1. non-crystalline InGaZnO4, O atom (bonded to 3 Ga; 2.81 Å from the defect) at interstitial H (charge -1; as a hydroxyl; nearest metals Zn at 2.4 Å, Ga at 2.5 Å, Ga at 2.5 Å, In at 2.7 Å and Zn at 3.2 Å): DFT-r2SCAN (remark: such values missed their lab check; a learned potential made the glass; metals trap two of the electrons, and in HSE06 such forms are almost never as stable as charge +1; includes a lasting rearrangement of the glass) nuclear quadrupole coupling constant C_Q of ¹⁷O 4.70 MHz, ηQ 0.41